First-principles data

Calculations on Ga on Zn's site next to a vacancy of Zn in wurtzite ZnO in P63mc (charge +1, spin 1, about Cs symmetry, nucleus: O with 3 Zn at 1.89 to 1.91 Å, 3.49 Å from the atom with the most spin) with r²SCAN on HSE06 geometries yield a ¹⁷O NQCC of 1.51 MHz and a net spin within the atom's Voronoi cell of 0.124 electrons.